{"compound": "amorphous ternary oxide containing indium and gallium in a mole ratio of 1 to 5", "system": "In atom (neighbours O at 2.12, 2.14, 2.17, 2.24 and 2.45 Å; nearest metal Ga at 3.09 Å; 2.21 Å from the defect) with the most spin in its sphere at an O vacancy (charge +1; the missing O was bonded to 2 In and 2 Ga; nearest metals Ga at 2.1 Å, In at 2.2 Å, In at 2.2 Å, Ga at 2.6 Å and Ga at 3.1 Å)", "method": "r2SCAN", "remark": "a learned potential made the glass; this form is never the stable one in HSE06", "N_s↑ − N_s↓ in the atom's PAW sphere [electrons]": 0.065, "α minus β p-electron population in the atom's PAW sphere [electrons]": 0.034, "d-projected spin population within the atomic PAW sphere [electrons]": 0.007}
{"compound": "a-InGaZnO (In:Ga:Zn = 1:3:6)", "system": "Zn atom (neighbours O at 1.87, 1.96 and 1.98 Å; nearest metal Zn at 2.86 Å; 1.7 Å from the defect) with the most spin in its sphere at an O vacancy (charge +1; the missing O was bonded to 1 Ga and 3 Zn; nearest metals Zn at 1.7 Å, Zn at 1.9 Å, Zn at 2.2 Å, Zn at 2.9 Å and Ga at 2.9 Å)", "method": "LAK on r2SCAN geometries", "remark": "a learned potential made the glass; this form is never the stable one in HSE06", "N_s↑ − N_s↓ in the atom's PAW sphere [electrons]": 0.037, "α minus β p-electron population in the atom's PAW sphere [electrons]": 0.043, "d-projected spin population within the atomic PAW sphere [electrons]": 0.008}
{"compound": "amorphous ternary oxide containing indium and zinc in a mole ratio of 1 to 2", "system": "O atom (neighbours Zn at 1.94 Å (which has 4 O), Zn at 1.95 Å (4 O), Zn at 2.02 Å (4 O), In at 2.30 Å (4 O); 3.5 Å from the defect) at an O vacancy (charge +1; the missing O was bonded to 1 In and 3 Zn; nearest metals In at 2.2 Å, Zn at 2.4 Å, Zn at 2.5 Å, Zn at 2.6 Å and Zn at 3.3 Å)", "method": "LAK on r2SCAN geometries", "remark": "a learned potential made the glass; the structure isn't a minimum in HSE06; it may ionize in a larger cell; this form is never the stable one in HSE06", "N_s↑ − N_s↓ in the atom's PAW sphere [electrons]": 0.007, "α minus β p-electron population in the atom's PAW sphere [electrons]": 0.067}
{"compound": "InGaZnO₄ in a low-density amorphous state at 5.53 g/cm³", "system": "In atom (neighbours O at 2.10, 2.12, 2.13 and 2.15 Å; nearest metal Ga at 3.08 Å; 2.22 Å from the defect) at an O vacancy holding one H (charge 0; as H on metal; the missing O was bonded to 2 In and 1 Ga; nearest metals In at 1.9 Å, Ga at 2.0 Å, In at 2.2 Å, Zn at 3.9 Å and Zn at 3.9 Å)", "method": "r2SCAN", "remark": "a learned potential made the glass; this form is never the stable one in HSE06", "N_s↑ − N_s↓ in the atom's PAW sphere [electrons]": 0.059, "α minus β p-electron population in the atom's PAW sphere [electrons]": 0.051, "d-projected spin population within the atomic PAW sphere [electrons]": 0.011}
{"compound": "amorphous ternary oxide containing gallium and zinc in a mole ratio of 5 to 1", "system": "O atom (neighbours Ga at 1.86 Å (which has 3 O), Ga at 1.88 Å (4 O), Zn at 1.97 Å (4 O); 2.98 Å from the defect) at an O vacancy (charge +1; the missing O was bonded to 2 Ga and 1 Zn; nearest metals Ga at 1.5 Å, Zn at 2.3 Å, Ga at 2.4 Å, Ga at 3.0 Å and Zn at 3.5 Å)", "method": "LAK on r2SCAN geometries", "remark": "a learned potential made the glass; this form is never the stable one in HSE06", "N_s↑ − N_s↓ in the atom's PAW sphere [electrons]": 0.006, "α minus β p-electron population in the atom's PAW sphere [electrons]": 0.042}
{"compound": "a-InGaZnO (In:Ga:Zn = 2:1:2)", "system": "In atom (neighbours O at 2.01, 2.06, 2.08 and 2.09 Å; nearest metal Ga at 3.20 Å; 2.88 Å from the defect) at interstitial H (charge 0; as H on metal; nearest metals Zn at 1.7 Å, Ga at 2.0 Å, In at 2.9 Å, In at 3.0 Å and Ga at 3.2 Å)", "method": "r2SCAN", "remark": "a learned potential made the glass; the structure isn't a minimum in HSE06; this form is never the stable one in HSE06", "N_s↑ − N_s↓ in the atom's PAW sphere [electrons]": -0.001, "α minus β p-electron population in the atom's PAW sphere [electrons]": -0.001, "d-projected spin population within the atomic PAW sphere [electrons]": 0.000}
{"compound": "Ga₂O₃ with an amorphous structure", "system": "Ga atom (neighbours O at 1.82, 1.87 and 1.90 Å; nearest metal Ga at 2.99 Å; 2.2 Å from the defect) with the most spin in its sphere at interstitial H (charge 0; as a hydroxyl; nearest metals Ga at 2.2 Å, Ga at 2.6 Å, Ga at 2.7 Å, Ga at 2.7 Å and Ga at 2.7 Å)", "method": "HSE06 on r2SCAN geometries", "remark": "a learned potential made the glass; this form is never the stable one in HSE06", "N_s↑ − N_s↓ in the atom's PAW sphere [electrons]": 0.171, "α minus β p-electron population in the atom's PAW sphere [electrons]": 0.146, "d-projected spin population within the atomic PAW sphere [electrons]": 0.005}
{"compound": "amorphous ternary oxide containing gallium and zinc in a mole ratio of 1 to 2", "system": "O atom (neighbours Zn at 1.92 Å (which has 3 O), Zn at 1.93 Å (4 O), Zn at 1.96 Å (4 O), Zn at 2.05 Å (5 O); 3.56 Å from the defect) at an O vacancy (charge +1; the missing O was bonded to 1 Ga and 3 Zn; nearest metals Zn at 2.0 Å, Zn at 2.1 Å, Zn at 2.3 Å, Zn at 3.0 Å and Ga at 3.0 Å)", "method": "LAK on r2SCAN geometries", "remark": "a learned potential made the glass; this form is never the stable one in HSE06", "N_s↑ − N_s↓ in the atom's PAW sphere [electrons]": 0.004, "α minus β p-electron population in the atom's PAW sphere [electrons]": 0.046}
{"compound": "amorphous In-Zn oxide (In:Zn = 1:3)", "system": "Zn atom (neighbours O at 1.96, 1.98, 1.99 and 2.05 Å; nearest metal Zn at 2.86 Å; 3.84 Å from the defect) at interstitial H (charge 0; as H on metal; nearest metals Zn at 1.9 Å, Zn at 2.2 Å, Zn at 2.7 Å, Zn at 2.7 Å and Zn at 2.9 Å)", "method": "r2SCAN", "remark": "a learned potential made the glass; this form is never the stable one in HSE06", "N_s↑ − N_s↓ in the atom's PAW sphere [electrons]": 0.000, "α minus β p-electron population in the atom's PAW sphere [electrons]": 0.003, "d-projected spin population within the atomic PAW sphere [electrons]": 0.005}
{"compound": "a-InGaZnO (In:Ga:Zn = 1:3:2)", "system": "Ga atom (neighbours O at 1.82, 1.83 and 1.84 Å; nearest metal Ga at 2.67 Å; 1.9 Å from the defect) with the most spin in its sphere at an O vacancy (charge +1; the missing O was bonded to 2 Ga and 1 Zn; nearest metals Ga at 1.9 Å, Ga at 1.9 Å, Zn at 2.8 Å, Ga at 3.2 Å and Ga at 3.3 Å)", "method": "HSE06 on r2SCAN geometries", "remark": "a learned potential made the glass; this form is never the stable one in HSE06", "N_s↑ − N_s↓ in the atom's PAW sphere [electrons]": 0.057, "α minus β p-electron population in the atom's PAW sphere [electrons]": 0.099, "d-projected spin population within the atomic PAW sphere [electrons]": 0.016}
{"compound": "amorphous ternary oxide containing indium and gallium in a mole ratio of 1 to 2", "system": "O atom (neighbours Ga at 1.87 Å (which has 3 O), In at 2.17 Å (6 O), In at 2.21 Å (6 O); 2.49 Å from the defect) at an O vacancy (charge +1; the missing O was bonded to 1 In and 2 Ga; nearest metals Ga at 1.8 Å, Ga at 2.0 Å, In at 2.3 Å, In at 3.3 Å and Ga at 3.5 Å)", "method": "HSE06 on r2SCAN geometries", "remark": "a learned potential made the glass; it may ionize in a larger cell; this form is never the stable one in HSE06", "N_s↑ − N_s↓ in the atom's PAW sphere [electrons]": 0.010, "α minus β p-electron population in the atom's PAW sphere [electrons]": 0.067}
{"compound": "a-InGaZnO (In:Ga:Zn = 1:2:1)", "system": "In atom (neighbours O at 2.09, 2.13, 2.15, 2.21, 2.28 and 2.41 Å; nearest metal Ga at 3.15 Å; 5.06 Å from the defect) at an O vacancy (charge +1; the missing O was bonded to 2 Ga and 1 Zn; nearest metals Ga at 1.7 Å, Zn at 2.0 Å, Ga at 2.6 Å, Zn at 3.4 Å and Ga at 3.5 Å)", "method": "LAK on r2SCAN geometries", "remark": "a learned potential made the glass; this form is never the stable one in HSE06", "N_s↑ − N_s↓ in the atom's PAW sphere [electrons]": 0.001, "α minus β p-electron population in the atom's PAW sphere [electrons]": 0.001, "d-projected spin population within the atomic PAW sphere [electrons]": 0.001}
{"compound": "a-InGaZnO (In:Ga:Zn = 3:1:1)", "system": "In atom (neighbours O at 2.12, 2.12, 2.13, 2.19 and 2.27 Å; nearest metal In at 3.10 Å; 4.94 Å from the defect) at an O vacancy (charge +1; the missing O was bonded to 2 In, 1 Ga and 1 Zn; nearest metals Ga at 1.9 Å, In at 2.4 Å, In at 2.5 Å, Zn at 2.5 Å and In at 3.6 Å)", "method": "r2SCAN", "remark": "a learned potential made the glass; it may ionize in a larger cell; this form is never the stable one in HSE06", "N_s↑ − N_s↓ in the atom's PAW sphere [electrons]": 0.009, "α minus β p-electron population in the atom's PAW sphere [electrons]": 0.002, "d-projected spin population within the atomic PAW sphere [electrons]": 0.000}
{"compound": "amorphous Ga-Zn oxide (Ga:Zn = 1:5)", "system": "Zn atom (neighbours O at 1.85, 1.93 and 1.96 Å; nearest metal Ga at 2.73 Å; 2.16 Å from the defect) at an O vacancy (charge +1; the missing O was bonded to 4 Zn; nearest metals Zn at 1.8 Å, Zn at 2.0 Å, Zn at 2.2 Å, Zn at 2.7 Å and Zn at 3.6 Å)", "method": "HSE06 on r2SCAN geometries", "remark": "a learned potential made the glass; this form is never the stable one in HSE06", "N_s↑ − N_s↓ in the atom's PAW sphere [electrons]": 0.004, "α minus β p-electron population in the atom's PAW sphere [electrons]": 0.010, "d-projected spin population within the atomic PAW sphere [electrons]": 0.006}
{"compound": "amorphous ternary oxide containing indium and zinc in a mole ratio of 1 to 1", "system": "In atom (neighbours O at 2.09, 2.09, 2.11, 2.23, 2.29 and 2.59 Å; nearest metal Zn at 2.89 Å; 4.53 Å from the defect) at interstitial H (charge 0; as H on metal; nearest metals Zn at 1.8 Å, Zn at 1.8 Å, Zn at 2.9 Å, Zn at 3.1 Å and In at 3.6 Å)", "method": "HSE06 on r2SCAN geometries", "remark": "a learned potential made the glass; this form is never the stable one in HSE06", "N_s↑ − N_s↓ in the atom's PAW sphere [electrons]": -0.001, "α minus β p-electron population in the atom's PAW sphere [electrons]": 0.000, "d-projected spin population within the atomic PAW sphere [electrons]": 0.001}
{"compound": "a-InGaZnO (In:Ga:Zn = 5:1:6)", "system": "O atom (neighbours Zn at 1.92 Å (which has 4 O), Zn at 1.94 Å (4 O), In at 2.20 Å (4 O), In at 2.30 Å (6 O); 2.79 Å from the defect) at an O vacancy (charge +1; the missing O was bonded to 1 In, 1 Ga and 2 Zn; nearest metals Ga at 1.9 Å, In at 2.0 Å, Zn at 2.0 Å, Zn at 2.8 Å and Zn at 2.9 Å)", "method": "HSE06 on r2SCAN geometries", "remark": "a learned potential made the glass; it may ionize in a larger cell; this form is never the stable one in HSE06", "N_s↑ − N_s↓ in the atom's PAW sphere [electrons]": 0.005, "α minus β p-electron population in the atom's PAW sphere [electrons]": 0.041}